Q: What does r²SCAN give for the (11-21) surface of Pd6Ge2P [P-62m]?
A: The r²SCAN ΔE_ads(C) is 3.45 eV, the ΔE_ads(CH3) at the r²SCAN level is 0.67 eV and the E_ads(C) − E_ads(CH3) (r²SCAN) is 2.78 eV.